Computed values

C3GeSi3Sn (space group P3m1, No. 156) was studied in DFT-PBE (remark: without LO-TO splitting), where its ω_max(Γ) equals 782 cm⁻¹.
AsCdHgI (space group R3m, No. 160) was studied in MACE-MPA-0 (machine-learned potential) (remark: without LO-TO splitting), where its ω_max(Γ) equals 196 cm⁻¹.
Within PET-OMat-S (machine-learned potential), GeNi2Si (space group P21/m, No. 11) (remark: without LO-TO splitting) is found to have an ω_max(Γ) of 374 cm⁻¹.
Within PET-OMat-S+D3(BJ) (machine-learned potential), BrPZn2 (space group R3m, No. 160) (remark: without LO-TO splitting) is found to have an ω_max(Γ) of 352 cm⁻¹.